Calculated properties

crystal  system  theory  remark  IR intensity per cell with the field normal to the surface [km/mol]
(2×1) reconstruction of clean Si(001)  band of the umbrella of CH3 bonded to Ge (one mode per cell) at the reacting site after the step GeH3CH3(g) → GeH2CH3* + H* (at the two atoms of one dimer (bare Si and bare Si)), slab model with a cell area of 2.4 nm²  r²SCAN+rVV10  not checked against measurements; the product may have lower forms  0.0